Simulation summary

| Formula | System | Theory | Remark | (+4/+3) charge transition level above the VBM of amorphous In$_3$GaZn$_2$O$_8$ [eV] | (+3/0) charge transition level above the VBM of amorphous In$_3$GaZn$_2$O$_8$ [eV] |
|---|---|---|---|---|---|
| N on O's site with added H near the interface of amorphous HfO2 on amorphous In3GaZn2O8 | 6.4 Å into the amorphous In3GaZn2O8 from interface 1 | HISS | one site in one model; the passivant doesn't stay bonded at the defect; includes a wider rearrangement of the stack; the same calculation in HSE06 missed its lab check | 1.94 | 2.16 |